Calculated properties

| Crystal | Space group | System | Theory | Remark | Result |
|---|---|---|---|---|---|
| BaAg2Al2 | I4/mmm, No. 139 | - | DFT-LDA | - | D(E) averaged from about 0.4 eV below to about 0.4 eV above EF 0.559 states/eV per atom |
| Ti5Ni4P4 | P-1, No. 2 | neutral vacancy on the Ti sublattice (11-fold site), 26-atom simulation cell | DFT-LDA | - | D(E) averaged from about 0.4 eV below to about 0.4 eV above EF 0.725 states/eV per atom |
| Ca9Ag18CdGa17 | I4mm, No. 107 | - | DFT (PBEsol) | - | D(E) averaged from about 0.4 eV below to about 0.4 eV above EF 0.481 states/eV per atom |
| CoPtNi2 | P4/mmm, No. 123 | - | r²SCAN+rVV10 | - | D(E) averaged from about 0.4 eV below to about 0.4 eV above EF 0.886 states/eV per atom; degree of spin polarisation around EF -70.50 %; max. atomic spin moment ms 2.109 μ_B |
| 1T-TiSe2 | - | Hf atom occupying a Ti lattice site, 11.1% Hf-doped | DFT-LDA | - | D(E) averaged from about 0.4 eV below to about 0.4 eV above EF 0.358 states/eV per atom |
| Sc2CoSi2 | C2/m, No. 12 | Bi atom occupying a Si lattice site (next to 1 Co, 7 Sc and 1 Si), 25% Bi-doped | mBEEF | - | D(E) averaged from about 0.4 eV below to about 0.4 eV above EF 0.598 states/eV per atom |
| α-Sr2VO4 | - | K atom occupying a Sr lattice site, site fraction 1/10 | r2SCAN meta-GGA | - | D(E) averaged from about 0.4 eV below to about 0.4 eV above EF 0.251 states/eV per atom; degree of spin polarisation around EF 88.52 %; M_tot per cell 3.955 μ_B; max. atomic spin moment ms 0.722 μ_B |
| Mg2Pd3Cu3 | Pmmm | - | HISS | - | D(E) averaged from about 0.4 eV below to about 0.4 eV above EF 0.171 states/eV per atom |
| body-centered cubic Mo | - | Pd on a lattice site, site fraction 1/32 | DFT-LDA | doubtful | D(E) averaged from about 0.4 eV below to about 0.4 eV above EF 0.715 states/eV per atom |
| Fe4AlSi3 | P4/mmm, No. 123 | Sn atom occupying an Al lattice site, site fraction 1/4 | optB88-vdW | - | D(E) averaged from about 0.4 eV below to about 0.4 eV above EF 0.335 states/eV per atom |
| Pd3Al | I4/mcm | neutral C interstitial, 32-atom cell | HSE06 hybrid DFT | - | D(E) averaged from about 0.4 eV below to about 0.4 eV above EF 0.261 states/eV per atom |
| Sc2PdAg | P4/mmm, No. 123 | neutral Sc-on-Ag antisite, 32-atom simulation cell | r²SCAN+D3(BJ)-ATM | doubtful: the average over energy may be far from the value at the Fermi level itself, and can even change the other way | D(E) averaged from about 0.4 eV below to about 0.4 eV above EF 0.781 states/eV per atom |
| SrAg2Al3 | P6/mmm, No. 191 | Cu atom occupying an Ag lattice site, site fraction 1/12 | HSEsol | - | D(E) averaged from about 0.4 eV below to about 0.4 eV above EF 0.229 states/eV per atom |
| BaRh2In9 | P6/mmm, No. 191 | Ag atom occupying a Rh lattice site, site fraction 1/4 | DFT-LDA | - | D(E) averaged from about 0.4 eV below to about 0.4 eV above EF 0.394 states/eV per atom |
| L12 Ni3Si | - | - | r²SCAN+rVV10 | - | D(E) averaged from about 0.4 eV below to about 0.4 eV above EF 0.602 states/eV per atom |
| CaRu2Zn2B | P4/mmm | neutral Ru vacancy, 24-atom cell | r2SCAN meta-GGA | - | D(E) averaged from about 0.4 eV below to about 0.4 eV above EF 0.575 states/eV per atom |
| CoPdNi | P3m1, No. 156 | Au atom occupying a Pd lattice site (site 1 of 4), 25% Au-doped | DFT (PBEsol) | - | D(E) averaged from about 0.4 eV below to about 0.4 eV above EF 1.193 states/eV per atom; degree of spin polarisation around EF -60.80 %; max. atomic spin moment ms 1.830 μ_B |
| VCoSi | P63mc, No. 186 | W atom occupying a vanadium lattice site, site fraction 1/12 | GAM | - | D(E) averaged from about 0.4 eV below to about 0.4 eV above EF 0.636 states/eV per atom |
| Zr4GaC | P4/mcc, No. 124 | - | DFT (PBEsol) | - | D(E) averaged from about 0.4 eV below to about 0.4 eV above EF 0.905 states/eV per atom |
| Hf4Ir3Cu | I4/mmm, No. 139 | Ni atom occupying an Ir lattice site (8-fold site), site fraction 1/12 | r2SCAN meta-GGA | - | D(E) averaged from about 0.4 eV below to about 0.4 eV above EF 0.585 states/eV per atom |
| WPd3 | I4/mmm, No. 139 | Li atom occupying a Pd lattice site (site 2 of 2), 3.7% Li-doped | DFT (PBEsol) | - | D(E) averaged from about 0.4 eV below to about 0.4 eV above EF 0.656 states/eV per atom |
| Sc4Ge2O | I4/mmm, No. 139 | - | r2SCAN meta-GGA | - | D(E) averaged from about 0.4 eV below to about 0.4 eV above EF 0.754 states/eV per atom |
| rhombohedral LaNiO3 | - | - | WC | - | D(E) averaged from about 0.4 eV below to about 0.4 eV above EF 0.484 states/eV per atom |
| Sr3RuO6 | R-3, No. 148 | neutral vacancy on the Sr sublattice, 40-atom simulation cell | r2SCAN meta-GGA | - | D(E) averaged from about 0.4 eV below to about 0.4 eV above EF 0.331 states/eV per atom; degree of spin polarisation around EF 94.35 %; M_tot per cell 6 μ_B; max. atomic spin moment ms 1.000 μ_B |